NbW2Mo2C5 (P3m1), Ti substituting for W (site 2 of 2), 1 in 8 by r2SCAN → lattice parameter a 2.940 Å, cell length c 14.17 Å, mean distance between the dopant and its 6 nearest neighbours 2.222 Å, ΔV/V (per-atom volumes) 0.104 %
VNiSi (F-43m), niobium-on-vanadium substitution (Nb(V)), 1 in 8 by PBE → lattice parameter a 5.511 Å, mean distance between the dopant and its 4 nearest neighbours 2.401 Å, ΔV/V (per-atom volumes) 1.615 %
Cd3Hg2Zn2Te7 (R3m), antimony-on-tellurium substitution (Sb(Te)) (site 3 of 7), 14.3% Sb by PBE → lattice parameter a 4.550 Å, cell length c 80.19 Å, mean distance between the dopant and its 4 nearest neighbours 2.855 Å, ΔV/V (per-atom volumes) -0.735 %
Zr2CN (R-3m), oxygen-on-nitrogen substitution (O(N)), 1 in 7 by PBEsol → lattice parameter a 3.263 Å, cell length c 16.01 Å, mean distance between the dopant and its 6 nearest neighbours 2.361 Å, ΔV/V (per-atom volumes) 0.035 %
ordered Sn0.25Si0.25Ge0.5 (Pmm2), phosphorus-on-silicon substitution (P(Si)), 25% P by PBEsol → lattice parameter a 4.178 Å, b 4.108 Å, cell length c 5.815 Å, mean distance between the dopant and its 4 nearest neighbours 2.542 Å, ΔV/V (per-atom volumes) 0.337 %
NbTi3Si2Ge2 (Pmmm) by PBEsol → lattice parameter a 3.606 Å, b 4.483 Å, cell length c 7.515 Å
NbWS3Se (P3m1), antimony-on-tungsten substitution (Sb(W)), 1 in 4 by PBE+D3(BJ) → lattice parameter a 3.338 Å, cell length c 11.99 Å, mean distance between the dopant and its 6 nearest neighbours 2.638 Å, ΔV/V (per-atom volumes) 3.902 %
ordered Mo0.25W0.75S2 (Imm2) by PBE+D3(BJ) → lattice parameter a 3.153 Å, b 24.25 Å, cell length c 5.462 Å
Ti6CN5 (P2/m), vanadium-on-titanium substitution (site 1 of 4), 16.7% V by r2SCAN → lattice parameter a 5.196 Å, b 2.989 Å, cell length c 7.315 Å, mean distance between the dopant and its 6 nearest neighbours 2.111 Å, ΔV/V (per-atom volumes) -1.677 %
Be3CS (P3m1), chlorine-on-sulfur substitution (Cl(S)), under -1.2% of biaxial strain in the (0001) plane (on the ordered crystal's own axes), 16.7% Cl by PBE+D3(BJ) → lattice parameter a 3.085 Å
molybdenum mononitride (P6_3/mmc), tungsten-on-molybdenum substitution (W(Mo)) (site 1 of 2), 1 in 16 by LDA → lattice parameter a 2.817 Å, cell length c 11.25 Å, mean distance between the dopant and its 6 nearest neighbours 2.107 Å, ΔV/V (per-atom volumes) 0.144 %
Ga7As3PSb3 (P1), Be substituting for Ga (site 4 of 7), 1 in 14 by PBE → lattice parameter a 7.153 Å, b 7.175 Å, cell length c 7.187 Å, mean distance between the dopant and its 4 nearest neighbours 2.365 Å, ΔV/V (per-atom volumes) -2.323 %
In2AlSb3 (I-4m2), germanium-on-indium substitution (Ge(In)), 25% Ge by r2SCAN → lattice parameter a 4.521 Å, cell length c 19.24 Å, mean distance between the dopant and its 4 nearest neighbours 2.749 Å, ΔV/V (per-atom volumes) -1.286 %
WMo7N8 (Pmm2) by r2SCAN → lattice parameter a 2.844 Å, b 11.41 Å, cell length c 4.934 Å
ZrNi, (010) film, about 15 Å thick by PBEsol → lattice parameter a 3.259 Å, b 4.020 Å, average nearest-neighbor distance 2.607 Å, thickness d from the bottommost to the topmost atom 12.48 Å
tetratin triphosphide (R-3m) by PBEsol → lattice parameter a 3.952 Å, cell length c 35.11 Å; vs experiment: a = 3.968, c = 35.33 Å (hR7)